HfSi<sub>5</sub>C<sub>6</sub> in #156
functional: PET-OMat-S (machine-learned potential)
lowest q = 0 optical phonon frequency ν<sub>opt</sub> (minus sign if imaginary): 18.20 cm^-1

BaPbSn<sub>2</sub>O<sub>6</sub> in #123, +0.5% uniaxial strain along [001]
functional: WC
effective mass of electrons: 0.19 m₀

KBa<sub>2</sub>Fe<sub>3</sub>O<sub>6</sub> in #69
functional: PBE+U
E<sub>form</sub>: -1.96 eV atom⁻¹

ZrAs in #194, started as NiAs type
functional: GGA-PBE
crystallographic density D<sub>x</sub>: 6.555 g/cc
mean nearest-neighbour distance: 2.764 Å
unit-cell parameter a: 3.820 Å
lattice constant c: 6.662 Å
shortest Zr–X distance (X any atom): 2.764 Å

hexagonal NiS, -2.4% biaxial strain in the (0001) plane
functional: DFT-LDA
lowest q = 0 optical phonon frequency ν<sub>opt</sub> (minus sign if imaginary): 131.4 cm^-1

Bi<sub>2</sub>MnFeO<sub>6</sub> in #146, +2% biaxial strain in the (0001) plane
functional: GGA-PBEsol
density of states within about 0.2 eV of the Fermi energy: 0.397 states/eV per atom
spin polarization near the Fermi level: -94.08 %
largest single-site spin moment (m<sub>max</sub>): 3.480 μB
strain energy: 6.747 meV atom⁻¹
mean in-plane stress σ<sub>∥</sub> (positive = tensile): 4.927 GPa

MnReS4 in P-1, -2.25% uniaxial strain along [001]
functional: GGA-PBE
calculated energy gap: 0.70 eV

Cs2HgF4 in I4/mmm, +1.5% biaxial strain in the (001) plane
functional: WC
strain energy: 1.210 meV atom⁻¹
mean in-plane stress σ<sub>∥</sub> (positive = tensile): 0.603 GPa

CoNiSi in F-43m, on the lattice of PtNiSi
functional: r2SCAN meta-GGA
Fermi-level density of states: 1.159 states/eV per atom
⟨v<sub>F</sub>⟩: 3.023 10⁵ m/s
spin polarization near the Fermi level: -62.28 %
largest single-site spin moment (m<sub>max</sub>): 1.932 μB

NbW3S8 in P-6m2
functional: GFN1-xTB (tight binding)
V/N: 16.9 A^3/atom

Y<sub>4</sub>GaN<sub>5</sub> in #166
functional: MACE-MPA-0 (machine-learned potential)
E<sub>form</sub>: -1.35 eV atom⁻¹

Bi2O2Se in I4/mmm
functional: GGA-PBEsol
remark: without LO-TO splitting
ω<sub>max</sub>(Γ): 433 cm^-1

ordered AgCl<sub>0.5</sub>Br<sub>0.5</sub> in #38
functional: GGA-PBEsol
V/N: 21.2 A^3/atom

scheelite SrWO4 in I41/a, at 7.5 GPa
functional: GGA-PBEsol
calculated smallest valence-to-conduction band gap at the same k-point: 4.428 eV

VHf<sub>2</sub>NbO<sub>8</sub> in #35
functional: DFT-LDA
density of states within about 0.4 eV of the Fermi energy: 0.340 states/eV per atom
spin polarization near the Fermi level: 89.48 %
largest single-site spin moment (m<sub>max</sub>): 1.562 μB

Co<sub>2</sub>Cu in #164, +2% biaxial strain in the (0001) plane
functional: GGA-PBEsol
remark: doubtful
strain energy: 10.97 meV atom⁻¹

ordered AlSb<sub>0.5</sub>As<sub>0.5</sub> in #115
functional: DFT-LDA
directional harmonic mean hole mass ⟨1/m<sub>h</sub>*⟩⁻¹: 0.192 m₀
polycrystalline shear modulus in the Voigt-Reuss-Hill approximation: 35.13 GPa
modulus of elasticity (Hill average): 89.16 GPa
C<sub>11</sub>: 118.4 GPa
C<sub>12</sub>: 26.40 GPa

ordered Ga<sub>0.5</sub>Al<sub>0.5</sub>As<sub>0.5</sub>Sb<sub>0.5</sub> in #160
functional: GGA-PBE
C<sub>33</sub>: 112.9 GPa
C<sub>44</sub>: 29.71 GPa
Poisson's ratio (Voigt–Reuss–Hill average): 0.242
Vickers hardness (empirical model): 5.139 GPa
longitudinal sound speed in the polycrystalline material: 4.680 km s⁻¹
transverse wave speed c<sub>T</sub> in a polycrystalline solid: 2.730 km s⁻¹

ordered Sc<sub>0.25</sub>Al<sub>0.75</sub>N in #8
functional: GGA-PBEsol
effective mass of electrons: 0.31 m₀

GeSiCSn in Pmn21, +2% uniaxial strain along [001], other dimensions held
functional: PBEsol+D3(BJ)
strain energy: 3.466 meV atom⁻¹
axial stress under uniaxial loading (tensile positive): 3.230 GPa

ordered Sc<sub>0.5</sub>Ga<sub>0.5</sub>N in #115, +3% uniaxial strain along [100]
functional: GLLB-SC
effective mass of electrons: 0.30 m₀

GdPt<sub>3</sub>B in #191
functional: PBE+U
net spin moment: 1.44 μB per atom

cubic CsPbBr<sub>3</sub> in #221
functional: GW (G0W0@LDA)
calculated smallest valence-to-conduction band gap at the same k-point: 2.449 eV

SnGeSe2, sheet
functional: GGA-PBEsol
remark: doubtful
ionisation energy: 4.54 eV

AlB<sub>2</sub>N<sub>3</sub> in #8, -1.2% biaxial strain in the (001) plane
functional: HSE06@PBE
calculated energy gap: 4.46 eV

TaNb<sub>2</sub>C<sub>3</sub> in #8
functional: GGA-PBEsol
E<sub>form</sub>: -0.55 eV atom⁻¹

Hf<sub>2</sub>PtCu in #123
functional: SevenNet-l3i5 (machine-learned potential)
lowest q = 0 optical phonon frequency ν<sub>opt</sub> (minus sign if imaginary): 67.12 cm^-1

γ-TiH in #131, +3% biaxial strain in the (001) plane
functional: PET-OMAD-S (machine-learned potential)
remark: without LO-TO splitting
ω<sub>max</sub>(Γ): 1410 cm^-1

ordered PbS<sub>0.6</sub>Se<sub>0.4</sub> in #166
functional: GGA-PBEsol
unit-cell parameter a: 4.226 Å
lattice constant c: 51.74 Å
crystallographic density D<sub>x</sub>: 8.031 g/cc
mean nearest-neighbour distance: 2.979 Å
shortest Se–neighbor distance in the first coordination shell: 3.033 Å
largest Se–ligand distance in the first coordination shell: 3.036 Å

zinc blende Si<sub>0.5</sub>Ge<sub>0.5</sub> in #216
functional: PET-OMAD-S (machine-learned potential)
polycrystalline shear modulus in the Voigt-Reuss-Hill approximation: 46.46 GPa
modulus of elasticity (Hill average): 116.0 GPa
C<sub>11</sub>: 121.0 GPa
C<sub>12</sub>: 54.42 GPa
C<sub>44</sub>: 58.06 GPa

NbSn<sub>3</sub>S<sub>8</sub> in #166
functional: MACE-MPA-0 (machine-learned potential)
bulk modulus K: 40 GPa

AsTaO4 in Cmmm, at 1.5 GPa
functional: GLLB-SC
directional harmonic mean hole mass ⟨1/m<sub>h</sub>*⟩⁻¹: 1.686 m₀